Crystal & System & Theory & Primary knock-on atom (PKA) kinetic energy E$_k$ at a simulation time of 1060.85 fs [eV] & Primary knock-on atom (PKA) kinetic energy E$_k$ at a simulation time of 1585.16 fs [eV] \\
\hline
WSe$_2$ (tungsten diselenide) & lattice W atom given an initial recoil energy, 2H stacking, 6 Se nearest neighbours, 0 K, 150-atom cell with r2SCAN+rVV10 lattice parameters, initial velocity roughly 3° from [$\bar{1}$010], at 38° to a bond, line of flight passing 1.6 Å from the W atom 2.9 Å ahead, individual trajectory for a 42.8 eV recoil & r2SCAN molecular dynamics & 0.68 & 0.10 \\